r2SCAN predicts that a (100)-oriented surface of Ga3PAs2 (space group C2) (17.8 Å thick film) has a surface energy γ of 0.81 J/m^2.
HSE06 predicts that a (010)-oriented surface of Sc2Ni2Si (space group C2/c) (7.5 Å thick film) (remark: doubtful: it includes the strain energy of another functional's geometry) has a surface energy γ of 1.75 J/m^2.
r²SCAN+rVV10 gives a (101)-oriented surface of LaNi4Si2 (space group I4/mcm) (10.3 Å thick film) a surface energy γ of 1.89 J/m^2.
HSEsol gives the (110) surface of FeCoPt (space group I4mm) (9.5 Å film) (remark: doubtful: it includes the strain energy of another functional's geometry) a surface energy γ of 2.37 J/m^2.
PET-OMat-S (machine-learned potential) predicts that a (010)-oriented surface of CdSiPAs (space group Cc) (12.2 Å thick film) has a surface energy γ of 0.57 J/m^2.
HSEsol predicts that a (001)-oriented surface of NbNi2 (space group I4/mmm) (15.6 Å thick film) (remark: doubtful: it includes the strain energy of another functional's geometry) has a surface energy γ of 2.82 J/m^2.
r²SCAN+rVV10 gives a (001)-oriented surface of perovskite InCrO3 (5.2 Å thick film) (remark: not the ground state) a surface energy γ of 1.92 J/m^2.
PET-OMat-S+D3(BJ) (machine-learned potential) gives a (110)-oriented surface of ZnSe (space group P42/mnm) (12.1 Å thick film) (remark: doubtful: the cell's symmetry or starting geometry may have kept it from a lower structure) a surface energy γ of 1.28 J/m^2. As measured, ZnSe (F-43m) has a surface energy of 0.6 J/m² ((110) face, fracture energy, fracture experiments).
r2SCAN predicts that a (11-20)-oriented surface of ZnInAsTe (space group R3m) (8.6 Å thick film) has a surface energy γ of 0.45 J/m^2.
r2SCAN predicts that a (110)-oriented surface of GaAlSb2 (space group I-42d) (4.3 Å thick film) has a surface energy γ of 0.50 J/m^2.
PBEsol gives a (110)-oriented surface of MoCoSi (space group F-43m) (9.7 Å thick film) a surface energy γ of 2.10 J/m^2.
HSE06 gives a (001)-oriented surface of VCr2Pt8 (space group Immm) (11.5 Å thick film) (remark: doubtful: it includes the strain energy of another functional's geometry) a surface energy γ of 1.87 J/m^2.
HSE06 gives a (110)-oriented surface of Ir5CuAl4 (space group P4/mmm) (6.3 Å thick film) (remark: doubtful: it includes the strain energy of another functional's geometry) a surface energy γ of 2.49 J/m^2.
PBEsol gives a (11-20)-oriented surface of TlCdCrCl6 (space group P312) (9.7 Å thick film) a surface energy γ of 0.25 J/m^2.
HSE12s gives a (001)-oriented surface of Cs2HgBr (space group Cmcm) (10.3 Å thick film) (remark: doubtful: it includes the strain energy of another functional's geometry) a surface energy γ of 0.14 J/m^2.
r²SCAN+D3(BJ)-ATM+SOC gives a (110)-oriented surface of TiNbMoAl (space group P4mm) (9.2 Å thick film) a surface energy γ of 2.53 J/m^2.